Within PBEsol ΔSCF on r²SCAN+rVV10 geometries, a surface Ir atom (bonded to O and 9 Ir, and to N of the adsorbate; 1.1 Å below the adsorbate-free surface's top heavy atom; one of 2 alike) beside adsorbed atomic N on Ir(111), with a quarter layer of O in fcc hollows (2×2) (coverage 0.98 per nm²) is found to have a core-level Ir 4f7/2 binding energy (from the Fermi level, calibrated to one measured line) of 60.98 eV and a core-level Ir 4f7/2 binding-energy shift (relative to the substrate's own line) of 0.17 eV.